Simulation summary

ZrNb4VIr2 (P-4m2)
functional: AM05
remark: doubtful: it includes the strain energy of another functional's geometry
ΔH$_{mix}$ relative to ZrNb$_{5}$Ir$_{2}$ (P-4m2) and ZrV$_{5}$Ir$_{2}$ (P-4m2): 12.32 meV atom⁻¹